DFT results

| compound | space group | system | functional | result |
|---|---|---|---|---|
| (100)-oriented AlBaFSi surface | P4/nmm | 4.2 Å film | HSE06 | VBM depth below vacuum 4.0 eV |
| Mg3VRh4 | P4/mmm | (110) surface, 6.5 Å film | HSE06 | average DOS within approximately ±0.2 eV of the Fermi level 0.402 states/eV per atom; spin polarization near the Fermi level -11.18 %; largest local magnetic moment (spin contribution) 2.007 μB |
| Al₃CrGe₂Hf₃ | P31m | - | r²SCAN+SOC | average DOS within approximately ±0.4 eV of the Fermi level 0.436 states/eV per atom |
| CoNi₃Pt₄Si₈ | Pm | Zn_Pt defect (site 1 of 4), 1 in 8 | SevenNet-0 (machine-learned potential) | substitution energy 1.5 eV |
| GaIr₂Zn | P4/mmm | neutral Oᵢ defect, 32-atom cell | GAM | average DOS within approximately ±0.4 eV of the Fermi level 0.351 states/eV per atom |
| (010)-oriented Ge₂Ru₂Sr surface | Fddd | 7.8 Å film | r2SCAN | average DOS within approximately ±0.2 eV of the Fermi level 0.640 states/eV per atom |
| LaRu2GeN | Cmcm | neutral Ru vacancy, 30-atom cell, from the pure elements | PET-OMAD-S (machine-learned potential) | defect formation energy 1.1 eV |
| AsGa₄In₄P₇ | P1 | neutral Vac_Ga defect (site 1 of 4), 32-atom cell | PBEsol | mean outward relaxation of the nearest neighbours around the defect -0.227 Å; maximum atomic displacement in the host lattice 0.485 Å |